transition-state theory on rev-vdW-DF2//r2SCAN+rVV10 gives the reaction [C4H4N]* + Mo(CO)6 → [C4H4N]Mo(CO)5* + CO at a full inhibitor layer of pyrrole (bound by pyrrole → C4H4N* + ½ H2; 3.9 per nm²), less one molecule per cell, on bare TiN(100) (1.78 nm² cell, gas at 10 Pa) (remark: not checked against measurements; from a constrained structure, not a true saddle; with estimated vibrations) a log10 of the net turnover frequency in s⁻¹ at 350 °C, neglecting competing reactions of -9.2.

transition-state theory on ωB97M-V//r2SCAN+rVV10 gives the reaction O-H* + HfCl4 → O-HfCl3* + HCl at a full inhibitor layer of butanoic acid (bound by nPrCOOH + OH* → C4H7O2* + H2O; 5.0 per nm²) on non-crystalline HfO2 with 6.7 surface OH groups per square nanometer (1.19 nm² periodic slab, gas held at 10 Pa) (remark: not checked against measurements; a lower path may exist; from a constrained structure, not a true saddle; one patch of a glass that a learned potential made; with estimated vibrations) a log10[k(250 °C)/s⁻¹] for the adsorbed precursor state reacting of -17.0.